Simulation summary

Crystal  Symmetry  System  Functional  Result
tetragonal Ta2Cr  I4/mmm  -  LDA  shear modulus μ 52 GPa; E 144 GPa
monoclinic AgHgSe (112)  C2/m  -  r2SCAN  surface energy 0.26 J/m^2
kesterite-type Cu2ZnSnS4  -  -  DD-r2SCANH with spin-orbit coupling  calculated electronic band gap 1.18 eV
hexagonal SrPd3Zn2  P6/mmm  neutral Pd vacancy  r2SCAN with the RPA's correction  RPA-corrected palladium vacancy formation energy 1.91 eV